DFT results

With r²SCAN, we obtain for Mn5Co2 (R-3m, #166) a D_calc of 7.31 g/cm³, an E_compound − E_competing phases of 65 meV atom⁻¹, a cohesive energy per atom of 3.79 eV per atom and a density of states at the Fermi energy of 0.49 per eV per atom.
Calculations on Sr3Pd2Bi3 (Cmcm) with r2SCAN+rVV10 yield a D_calc of 8.03 g/cm³, an E_compound − E_competing phases of 7 meV atom⁻¹, a cohesive energy per atom of 3.67 eV per atom and a density of states at the Fermi energy of 0.32 per eV per atom.